According to r²SCAN+rVV10, Cs4PdP2S8 (P-1, triclinic) has a mean electron mass of 3.90 electron masses.
At the r2SCAN level, RbLiDy2O4 (Cmcm, orthorhombic) shows a mean electron mass of 0.74 electron masses.
At the r2SCAN level, SrPmAl3O7 (Cmm2, orthorhombic) shows a mean electron mass of 0.49 electron masses.
According to r²SCAN+rVV10, Cs2ReBr2Cl4 (I4/mmm, tetragonal) has a mean electron mass of 5.40 electron masses.
According to r2SCAN, NaMoO3F (P21/m, monoclinic) has a mean electron mass of 3.30 electron masses.
According to r2SCAN, RbNa2LiH4 (Cmcm, orthorhombic) has a mean electron mass of 0.63 electron masses.
At the r²SCAN+rVV10 level, C8H12BiCu2I5N4 (P-1, triclinic) shows a mean electron mass of 3.50 electron masses.
According to r2SCAN, MgBe2S3 (Cc, monoclinic) has a mean electron mass of 0.41 electron masses.